gas-phase abstraction Rh(CH3NC(CH3)NCH3)(CO)2 + CH3 → Rh(CH3NC(CH3)NCH2)(CO)2 + CH4, Me-amd: N,N'-dimethylacetamidinate by transition-state theory with Eckart tunneling on r2SCAN-D4//ωB97X-D3(BJ) (remark: not checked against measurements) → log10 of the rate constant in cm³ molecule⁻¹ s⁻¹ (100 °C, high-pressure limit) -14.8, log10 of the rate constant in cm³ molecule⁻¹ s⁻¹ (200 °C, high-pressure limit) -14.5, log10 of the rate constant in cm³ molecule⁻¹ s⁻¹ (300 °C, high-pressure limit) -14.3, log10 of the rate constant in cm³ molecule⁻¹ s⁻¹ (400 °C, high-pressure limit) -14.1
OH-terminated m-ZrO2(001) (7.5 bridging OH nm⁻²), surface O atom (bonded to 2 Zr, and to Hf of the adsorbate; 0.7 Å below the adsorbate-free surface's top heavy atom; one of 2 alike) beside the adsorbed product of the step O-H* + Hf(NMe2)4 → O-Hf(NMe2)3* + HNMe2, coverage 0.93 per nm² by r2SCAN ΔSCF on r2SCAN+rVV10 geometries (remark: its lab check passed, but had no case like this; the product may have lower forms) → core-level O 1s binding energy (from the vacuum level of the adsorbate-free surface, calibrated to one measured line) 534.64 eV, core-level O 1s binding-energy shift (relative to the substrate's own line) -0.38 eV, initial-state part of the O 1s shift (relative to the substrate's own line) -0.47 eV, final-state (screening) part of the O 1s shift (relative to the substrate's own line) 0.09 eV
Ge, substitutional aluminum atom paired with a substitutional carbon atom (Al_Ge–C_Ge), at the measured lattice, charge -1, C3v symmetry, local vibrational mode: the 4th highest of 4 by r2SCAN → isotope shift of the harmonic wavenumber (¹³C in place of ¹²C at the defect's C) -1.1 cm-1
cubic zinc-blende AlN with 12.5% of the cations substituted by Mg and 12.5% by Hf, stress-free, one quasi-random Al36Mg6Hf6N48 cell by r2SCAN+rVV10 (remark: not checked against measurements) → energy relative to the wurtzite phase 38.5 meV per formula unit